Simulation summary

DFT-r2SCAN predicts that an Si2=N• dangling bond near the Si₃N₄/Si(001) interface (distance from interface 1 into the amorphous Si₃N₄: 0.4 Å) (remark: one site in one model; shallow levels aren't counted; the defect moves or rebonds away from this site) has an equilibrium charge state at EF = E_VBM of Si of 0.00 e and an equilibrium charge state at EF = EC in Si of -1 e.

HISS predicts that a silicon monovacancy near the interface of SiO₂ with the (110) face of silicon (6.7 Å deep on the Si side of interface 1, 4 Si bonds at the site) (remark: one site in one model; shallow levels aren't counted; a nearby site is lower; a lower state of another sort isn't counted) has an equilibrium charge state at EF = E_VBM of Si of 1 e and an equilibrium charge state at EF = EC in Si of -2 e.

TASK gives interstitial H near the interface of HfO2/SiO2 on Si(001) (0.2 Å into the Si from interface 1, the upper (001) face of Si against SiO2, bonded to 2 Si at charge +1, bonded to 1 Si at charge -1) (remark: one site in one model; shallow levels aren't counted) an equilibrium charge state at EF = E_VBM of Si of 1 e and an equilibrium charge state at EF = EC in Si of -1 e.

TASK gives a regular Si-Si bond with added F near the interface of Si4O5N2 on Si(001) (1.0 Å into the Si from interface 1) (remark: one site in one model; shallow levels aren't counted; the defect moves or rebonds away from this site) an equilibrium charge state at EF = E_VBM of Si of 1 e and an equilibrium charge state at EF = EC in Si of -1 e.

DFT-r2SCAN gives interstitial H near the Al₂O₃/Si(001) interface (1.5 Å into the amorphous Al2O3 from interface 2, the lower (001) face of Si against Al2O3, bonded to 1 O at charge +1, bonded to 1 Si at charge -1) (remark: one site in one model; shallow levels aren't counted; its depth differs with its charge) an equilibrium charge state at EF = E_VBM of Si of 1 e and an equilibrium charge state at EF = EC in Si of -1 e.

TASK gives a Si dangling bond (backed by two Si and one O) near the interface of Al2O3/SiO2 on Si(001) (0.5 Å into the Si from interface 4, the lower (001) face of Si against SiO2) (remark: one site in one model; shallow levels aren't counted) an equilibrium charge state at EF = E_VBM of Si of 1 e and an equilibrium charge state at EF = EC in Si of 0.00 e.

TASK gives interstitial H near the HfO₂/Si(001) interface (6.9 Å into the amorphous HfO2 from interface 2, the lower (001) face of Si against HfO2, bonded to 1 O at charge +1, bonded to 2 Hf at charge -1) (remark: one site in one model; shallow levels aren't counted) an equilibrium charge state at EF = E_VBM of Si of 1 e and an equilibrium charge state at EF = EC in Si of -1 e.

TASK predicts that interstitial H near the interface of Hf₀.₅Zr₀.₅O₂/SiO₂ on Si(001) (1.4 Å into the amorphous Hf0.5Zr0.5O2 from interface 3, the second interface of SiO2 with Hf0.5Zr0.5O2, bonded to 1 O at charge +1, bonded to 2 Hf + 1 Zr at charge -1) (remark: one site in one model; shallow levels aren't counted; includes a wider rearrangement of the stack; its depth differs with its charge) has an equilibrium charge state at EF = E_VBM of Si of 1 e and an equilibrium charge state at EF = EC in Si of -1 e.